compound  symmetry  case  theory  remark  result
ZnO in the B4 (wurtzite) structure  -  (0001) film, +1% biaxial strain, homogeneous polarization switching via the h-BN-like structure  r2SCAN+rVV10  -  switched charge density along c divided by two (Ps) 81.1 μC/cm2; average anion displacement relative to the cations 1.182 Å; path-averaged effective charge of an anion -2.02 e
a-HfO2 with an OH site density of 6.7 sites/nm²  -  reaction O-H* + HfCp(NMe2)3 → O-Hf(C5H5)(NMe2)2* + HNMe2 (HfCp(NMe2)3 = (cyclopentadienyl)tris(dimethylamido)hafnium) at a full inhibitor layer of pyrrole (bound by pyrrole + OH* → C4H4N* + H2O; 3.3 per nm²), less one molecule per cell,, cell footprint 1.19 nm²  optB88-vdW//r2SCAN+rVV10  not checked against measurements; an unconfirmed saddle; one patch of a glass that a learned potential made  transition-state energy relative to the separated reactants -0.01 eV; activation barrier relative to the adsorbed state 1.64 eV; inhibitor-induced shift in transition-state energy (inhibited minus uninhibited surface, each at its best site) 1.72 eV
α-quartz SiO2  P3221  interstitial H, charge -1  DFT (r2SCAN)  -  Bader effective charge of an individual Si atom at a distance of 1.5 Å from the defect center 3.15 e; q_Bader(O) averaged over 2 atoms 2.2 Å from the defect center -1.62 e; Bader effective charge of an individual O atom at a distance of 2.3 Å from the defect center -1.61 e; q_Bader(O) averaged over 2 atoms 2.5 Å from the defect center -1.62 e; Bader effective charge of an individual Si atom at a distance of 2.7 Å from the defect center 3.22 e; Bader effective charge of an individual O atom at a distance of 2.7 Å from the defect center -1.62 e
AlCl3(ads) on Cu(111)  -  -  detailed balance with unit sticking on rev-vdW-DF2  this method missed its lab check on binding energies  lg(k_des/s⁻¹) at T = 200 °C 2.8; lg(k_des/s⁻¹) at T = 300 °C 5.0; lg(k_des/s⁻¹) at T = 400 °C 6.5
gas-phase dissociative ionization e⁻ + GaMe(OAc) → GaMe + OAc⁺ (rearranged) + 2 e⁻  -  -  PBE0-D3(BJ)//ωB97X-D3(BJ)  not checked against measurements  0 K thermochemical threshold energy 10.88 eV
pristine Ru(0001)  -  reaction Ru(dmbd)(CO)3 → Ru(dmbd)(CO)2* + CO* (Ru(dmbd)(CO)3 = tricarbonyl(2,3-dimethylbutadiene)ruthenium), supercell area 1.01 nm², p_gas = 10 Pa  transition-state theory on r2SCAN+rVV10  this method missed its lab check on sticking probabilities; an upper limit; no saddle was found  log10 of the reaction probability per surface collision at 250 °C 0.0
rutile GeO2  -  substitutional Al impurity at the Ge site paired with an O-site vacancy, charge +1, atom: O with 2 Ge at 1.80 to 2.04 Å and 1 Al at 1.83 Å, 1.8 Å from the defect  r2SCAN ΔSCF  such values missed their lab check  ΔBE(O 1s) vs. defect-free bulk 0.47 eV; O 1s initial-state CLS vs. defect-free bulk 0.38 eV; core-hole screening component of the oxygen 1s XPS chemical shift vs. the defect-free crystal 0.09 eV
vacuum-separated ZrO2 (-111) slab containing 5 cation layers and constructed from the monoclinic structure (space group P21/c)  -  1 H2O adsorbed on each surface per 44 Å² cell  r2SCAN+rVV10  not checked against measurements  interlayer relaxation between cation layers 1 and 2 relative to the bulk (numbered from the surface, averaged over both faces) 0.1 %; interlayer relaxation between cation layers 2 and 3 relative to the bulk (numbered from the surface, averaged over both faces) 0.2 %
tetragonal (P42/nmc) Hf0.5Zr0.5O2 co-doped with Y on 6.25% and Ti on 3.12% of the cation sites, with compensating vacancies on 1.56% of the O sites  -  fully relaxed Zr15Hf14Y2TiO63 supercell, one special quasi-random structure  DFT (LDA)  the same calculation in r2SCAN+rVV10 missed its lab check  energy relative to the polar orthorhombic Pca2_1 phase -8.4 meV per formula unit
fragmentation of an isolated IrCl2(NH2) molecule into IrCl2⁻ and NH2 upon electron attachment  -  -  CCSD(T)//ωB97X-D3(BJ)  not checked against measurements  0 K thermochemical threshold energy -0.34 eV
bare rutile SnO2(110)  -  reaction Sn* + HCOOH(g) → Sn(HCOO)* + H* (on O) at a top Sn atom (originally bonded to 5 O), 1.29 nm² cell  RPBE//r2SCAN+rVV10  not checked against measurements; sensitive to the slab's thickness  ligand uptake energy (negative = exothermic) -1.67 eV
gas-phase reaction SnMe3(OSiH3) → SnMe2(OSiH3) + Me  -  -  a collision-limit estimate on CCSD(T)//PBE0-D3(BJ)  not checked against measurements  upper-bound log10 k(p→∞) at 200 °C, with k in s⁻¹ -14.2; upper-bound log10 k(p→∞) at 300 °C, with k in s⁻¹ -8.6; upper-bound log10 k(p→∞) at 400 °C, with k in s⁻¹ -4.6
a-InGaZnO (In:Ga:Zn = 1:3:2)  -  O atom (bonded to 1 In, 2 Ga and 1 Zn at 1.93 to 2.21 Å), quenched, defect-free, sample ID 3  r2SCAN with semicore states  such values missed their lab check; a learned potential made the glass; the sign means little, as η is near 1  nuclear quadrupole coupling constant C_Q of ¹⁷O -2.71 MHz
antipolar orthorhombic (Pbca) Hf0.5Zr0.5O2 with La on 12.5% of the cation sites and compensating vacancies on 3.12% of the O sites  -  stress-free, one quasi-random Hf14Zr14La4O62 cell  r2SCAN+rVV10  -  volume per cation 34.66 Å³
aqueous-phase reaction between HF and GeF2(GeH3)2 forming GeF3(GeH3) and GeH4  -  undissociated species, c = 1 mol/L, pure H2O as implicit solvent only  ωB97M-V/C-PCM//B3LYP-D4  checked against only a few measurements  ΔrG(25 °C) -40.9 kJ/mol
amorphous InGaZnO4 of low density (4.75 g/cm³)  -  Ga atom (neighbours O at 1.81, 1.85, 1.89 and 1.91 Å; nearest metal In at 2.83 Å; 3.72 Å from the defect) at an O vacancy (charge +1; the missing O was bonded to 2 In and 1 Ga; nearest metals In at 1.8 Å, Ga at 2.0 Å, Zn at 3.0 Å, In at 3.1 Å and Ga at 3.4 Å)  DFT (r2SCAN)  a learned potential made the glass; this form is never the stable one in HSE06  integrated s spin density within the atom's PAW sphere -0.001 electrons; np↑ − np↓ within the atomic PAW sphere -0.002 electrons; d-projected spin population within the atomic PAW sphere 0.000 electrons
gas-phase reaction SiH3(OH) → SiH3 + OH  -  -  ωB97M-V//PBE0-D3(BJ)  not checked against measurements  bond dissociation enthalpy, ΔH_298 514.6 kJ/mol; reaction Gibbs energy, ΔrG, at T = 298 K and p = 1 bar 472 kJ/mol; reaction Gibbs energy, ΔrG, at T = 500 K and p = 1 bar 443 kJ/mol; reaction Gibbs energy, ΔrG, at T = 700 K and p = 1 bar 413 kJ/mol
surface dissociation step Al(C2H5)F2* + * → Al(C2H5)F* + F* on Al/Co-terminated CoAl(110)  -  -  optB88-vdW//rev-vdW-DF2  this method puts whole depositions too far uphill  energy change of the surface reaction, each species adsorbed on its own 0.59 eV
an O vacancy near the interface of amorphous SiO2 on amorphous InGaZnO4  -  6.3 Å into the amorphous InGaZnO4 from interface 2, total charge +2, reaction: H in the O vacancy + H on a nearby anion → the vacancy + H2  HSE06 + transition-state theory with a kT/h prefactor  one path at one site in one model; the reactants have a lower arrangement; not checked against measurements  common logarithm of the forward rate coefficient in s⁻¹, with zero-point correction, at 125 °C 4.6; common logarithm of the forward rate coefficient in s⁻¹, with zero-point correction, at 400 °C 8.2
gas-phase dissociative electron attachment e⁻ + MoMeCl2 → MoCl2 + CH3⁻  -  -  r2SCAN-D4//ωB97X-D3(BJ)  not checked against measurements  0 K thermochemical threshold energy 2.51 eV
pair of neutral Si and Te atoms in vacuum  -  state: lowest found, energy reference: free atoms  scalar-relativistic r2SCAN  not checked against measurements  interaction energy at a separation of 0.25 Å 7760.4 eV; interaction energy at a separation of 0.3 Å 5177.4 eV; interaction energy at a separation of 0.35 Å 3585.8 eV; interaction energy at a separation of 0.4 Å 2527.0 eV; interaction energy at a separation of 0.45 Å 1828.2 eV; interaction energy at a separation of 0.5 Å 1359.5 eV
4H-SiC  -  substitutional Ti impurity at the Si site paired with a C-site vacancy, 4H polytype, charge +1, spin 1/2, on the hexagonal site of C and the quasi-cubic site of Si, about Cs symmetry, nucleus: Si with 4 C at 1.89 to 1.91 Å, 3.37 Å from the atom with the most spin  hybrid DFT (HSE06)  the isotropic part lacks core polarization  isotropic part of the ²⁹Si hyperfine tensor -13.7 MHz; b(²⁹Si) (A∥ = a + 2b) -0.78 MHz
amorphous oxide of In and Ga in the atomic ratio 3:1  -  In atom (with a share of the trapped electrons; neighbours O at 2.20, 2.24 and 2.30 Å; nearest metal In at 2.89 Å; 1.87 Å from the defect) at an O vacancy (charge 0; the missing O was bonded to 4 In; nearest metals In at 1.9 Å, In at 2.1 Å, In at 2.3 Å, In at 3.0 Å and Ga at 3.2 Å)  LAK on r2SCAN geometries  such values missed their lab check, which had only other elements; a learned potential made the glass; it may ionize in a larger cell  ¹¹⁵In quadrupolar coupling constant C_Q -370 MHz; asymmetry parameter η of the electric field gradient tensor 0.33
fragmentation of an isolated Fe(CO)3(N2) molecule into Fe(CO)3⁻ and N2 upon electron attachment  -  -  ωB97M-V//ωB97X-D3(BJ)  not checked against measurements; a ground state's spin is unsure  0 K thermochemical threshold energy -0.77 eV